{"compound": "diamond cubic Si", "system": "point defect Cd_Si, total magnetic moment 2 μB for q = 0 and 1 μB for q = -1", "method": "HISS + one-dimensional multiphonon theory with HSE06 coupling", "remark": "the spin is unsure; from an extrapolated curve; other routes probably dominate; such values missed their lab check badly, and real capture can be far faster", "direct nonradiative multiphonon hole capture cross section at T = 300 K, initial charge state -1 [cm²]": 6e-19}
{"compound": "4H-SiC", "space_group": "P63mc", "system": "P on C's site next to interstitial C, on the quasi-cubic site of C, net spin 0 μB at charge +3 and 1 μB at charge +2, in a metastable form at charge +3", "method": "HISS + one-dimensional multiphonon theory with HSE06 coupling", "remark": "it has rearranged away from the named sites; the pair isn't bound at some charges; the carrier changes its orbital on the way; one vibration describes it poorly; the repulsion is overstated; such values missed their lab check badly, and real capture can be far faster", "direct nonradiative multiphonon hole capture cross section at T = 300 K, initial charge state +2 [cm²]": 2e-20}
{"compound": "ZnGaInO4", "space_group": "P2/m, No. 10", "system": "Si_Ga-F_i complex, no cation disorder, net spin moment 1 μB in charge state +1 and 0 μB in charge state 0, charge state 0 being a metastable configuration", "method": "DD-r2SCAN + one-dimensional multiphonon theory with HSE06 coupling", "remark": "the same atoms are lower as another defect; one vibration describes it poorly; the carrier changes its orbital on the way; other routes probably dominate; such values missed their lab check badly, and real capture can be far faster", "direct non-radiative multiphonon capture cross-section for electrons at 300 K, defect initially in charge state +1 [cm²]": 3.9e-17}
{"compound": "monoclinic HfO2", "system": "C_O-Si_Hf complex, 3-coordinate O site, mean O–Hf bond length 2.08 Å, spin-only moments 1 μB (charge +3) and 0 μB (charge +2)", "method": "r2SCAN + one-dimensional multiphonon theory with HSE06 coupling", "remark": "it has rearranged away from the named sites; the host also self-traps holes; the repulsion is overstated; such values missed their lab check badly, and real capture can be far faster", "direct nonradiative multiphonon hole capture cross section at T = 300 K, initial charge state +2 [cm²]": 5.4e-21}
{"compound": "ZrHfO4", "space_group": "Pc, No. 7", "system": "point defect Rh_Hf, total magnetic moment 0 μB for q = -1 and 1 μB for q = -2", "method": "HSE06 + one-dimensional multiphonon theory", "remark": "from an extrapolated curve; depends on where the coupling is taken; such values missed their lab check badly, and real capture can be far faster", "direct non-radiative multiphonon capture cross-section for electrons at 300 K, defect initially in charge state -1 [cm²]": 3.6e-17, "direct non-radiative multiphonon capture cross-section for electrons at 150 K, defect initially in charge state -1 [cm²]": 7.9e-18, "direct non-radiative multiphonon capture cross-section for electrons at 450 K, defect initially in charge state -1 [cm²]": 7.7e-17, "electron capture coefficient Cn at 300 K by direct multiphonon capture, initial charge state -1 [cm³/s]": 3.1e-10, "apparent activation energy for thermally activated electron capture, from σn(T) near 300 K, capture at charge -1 [eV]": 0.05}
{"compound": "β-Ga2O3", "system": "V_Ga-H_i complex, 4-coordinate Ga site, mean Ga–O bond length 1.84 Å, spin-only moments 2 μB (charge +2) and 1 μB (charge +1)", "method": "HISS + one-dimensional multiphonon theory with HSE06 coupling", "remark": "the same atoms are lower as another defect; the carrier changes its orbital on the way; one vibration describes it poorly; the host also self-traps holes; from an extrapolated curve; the repulsion is overstated; such values missed their lab check badly, and real capture can be far faster", "direct nonradiative multiphonon hole capture cross section at T = 300 K, initial charge state +1 [cm²]": 5.1e-20}
{"compound": "wurtzite GaN", "space_group": "P63mc, No. 186", "system": "H_i-N_i complex, total magnetic moment 1 μB for q = +1 and 0 μB for q = 0", "method": "DD-r2SCAN + one-dimensional multiphonon theory with HSE06 coupling", "remark": "other routes probably dominate; depends on where the coupling is taken; such values missed their lab check badly, and real capture can be far faster", "direct non-radiative multiphonon capture cross-section for electrons at 300 K, defect initially in charge state +1 [cm²]": 5.7e-18}
{"compound": "alpha-Al2O3", "system": "point defect Ge_Al, total magnetic moment 0 μB for q = +1 and 1 μB for q = 0", "method": "DD-r2SCAN + one-dimensional multiphonon theory with HSE06 coupling", "remark": "one charge is never the lowest (negative U); from an extrapolated curve; near or past the s-wave limit, so it only shows fast capture; such values missed their lab check badly, and real capture can be far faster", "direct non-radiative multiphonon capture cross-section for electrons at 300 K, defect initially in charge state +1 [cm²]": 3.4e-13}
{"compound": "diamond-cubic Ge", "system": "In_Ge-In_Ge complex, total magnetic moment 1 μB for q = -1 and 0 μB for q = -2", "method": "HSE06 + one-dimensional multiphonon theory", "remark": "the pair isn't bound at some charges; such values missed their lab check badly, and real capture can be far faster", "direct non-radiative multiphonon capture cross-section for electrons at 300 K, defect initially in charge state -1 [cm²]": 6.4e-17, "direct non-radiative multiphonon capture cross-section for electrons at 150 K, defect initially in charge state -1 [cm²]": 5.7e-17, "direct non-radiative multiphonon capture cross-section for electrons at 450 K, defect initially in charge state -1 [cm²]": 6e-17, "electron capture coefficient Cn at 300 K by direct multiphonon capture, initial charge state -1 [cm³/s]": 1.6e-09, "apparent activation energy for thermally activated electron capture, from σn(T) near 300 K, capture at charge -1 [eV]": 0.00}
{"compound": "quartz-type GeO2", "system": "point defect Y_Ge, total magnetic moment 1 μB for q = 0 and 0 μB for q = -1", "method": "HISS + one-dimensional multiphonon theory with HSE06 coupling", "remark": "the same atoms are lower as another defect; one vibration describes it poorly; from an extrapolated curve; other routes probably dominate; such values missed their lab check badly, and real capture can be far faster", "direct nonradiative multiphonon hole capture cross section at T = 300 K, initial charge state -1 [cm²]": 4.4e-16}
{"compound": "zinc blende GaAs", "system": "As_Ga-V_Ga complex, total magnetic moment 1 μB for q = 0 and 0 μB for q = -1", "method": "DD-r2SCAN + one-dimensional multiphonon theory with HSE06 coupling", "remark": "from an extrapolated curve; such values missed their lab check badly, and real capture can be far faster", "direct nonradiative multiphonon hole capture cross section at T = 300 K, initial charge state -1 [cm²]": 1.2e-14}
{"compound": "wurtzite ZnO", "space_group": "P63mc", "system": "S on O's site next to a vacancy of O, net spin 0 μB at charge +2 and 1 μB at charge +1, in a metastable form at charge +1", "method": "HSE06 + one-dimensional multiphonon theory", "remark": "one charge is never the lowest (negative U); such values missed their lab check badly, and real capture can be far faster", "direct nonradiative multiphonon hole capture cross section at T = 300 K, initial charge state +1 [cm²]": 7.9e-21, "direct nonradiative multiphonon hole capture cross section at T = 150 K, initial charge state +1 [cm²]": 1.9e-22, "direct nonradiative multiphonon hole capture cross section at T = 450 K, initial charge state +1 [cm²]": 4.9e-20, "direct multiphonon hole capture coefficient at 300 K for the defect in charge state +1 [cm³/s]": 7.1e-14, "activation energy of the hole capture cross section near 300 K for charge state +1 [eV]": 0.13}
{"compound": "2H-AlN", "system": "B_Al-H_i complex, M_tot = 1 μ_B at q = 0, M_tot = 0 μ_B at q = -1, metastable state at q = 0", "method": "HISS + one-dimensional multiphonon theory with HSE06 coupling", "remark": "one charge is never the lowest (negative U); from an extrapolated curve; other routes probably dominate; such values missed their lab check badly, and real capture can be far faster", "direct nonradiative multiphonon hole capture cross section at T = 300 K, initial charge state -1 [cm²]": 2.8e-18}
{"compound": "C", "space_group": "Fd-3m, No. 227", "system": "Mg_C-V_C complex, total magnetic moment 1 μB for q = +1 and 0 μB for q = 0", "method": "r2SCAN + one-dimensional multiphonon theory with HSE06 coupling", "remark": "the spin is unsure; may be a broken-symmetry spin state; such values missed their lab check badly, and real capture can be far faster", "direct nonradiative multiphonon hole capture cross section at T = 300 K, initial charge state 0 [cm²]": 2.3e-16}